## rhombohedral ordered Mg0.5Cd0.5O [R3m, #160]
r²SCAN results
theoretical smallest direct gap: 1.183 eV

## In3PAsSb [C222]
CAM-B3LYP results
theoretical smallest direct gap: 2.398 eV

## In3GaSb4 [Amm2]
r2SCANh results
theoretical smallest direct gap: 0.294 eV

## ZrSnSSe3 [P3m1], at 1 GPa
HSE06+D3 results
theoretical smallest direct gap: 1.679 eV